{"compound": "Ba2FeCrO5", "space_group": "P-3m1, no. 164", "method": "r2SCAN+U", "calculated least direct gap [eV]": 0.81}
{"compound": "Pd2CoIn", "space_group": "I4/mmm, no. 139", "method": "DFT (PBEsol)", "volume [Å³ per atom]": 14.9}
{"compound": "SmPtGeBr7", "space_group": "P-1, no. 2", "method": "r2SCAN+rVV10", "formation energy [eV per atom]": -1.14}
{"compound": "SiI4", "space_group": "Pa-3, no. 205", "lab value": "formation enthalpy = -189.5 kJ/mol, or -0.3928 eV/atom (298 K)", "method": "r2SCAN meta-GGA", "formation energy [eV per atom]": -0.43}